Calculated properties

## Na2Hg2CSe in P-6m2
MACE-MPA-0 (machine-learned potential) results
stiffness matrix element C11: 48.73 GPa
stiffness matrix element C12: 71.26 GPa
stiffness matrix element C13: 19.01 GPa
stiffness matrix element C33: 16.47 GPa
stiffness matrix element C44: 10.10 GPa

## GeFCl in P4/nmm
LDA results
volume: 15.5 Å^3/atom

## K2AuAlI6 in P4/mmm, at 6 GPa
revTPSS results
DOS within ~0.2 eV of E_F: 0.088 states/eV per atom

## LuAgSe2 in P212121
HSE06 results
calculated lowest direct band-gap energy E_dir: 2.111 eV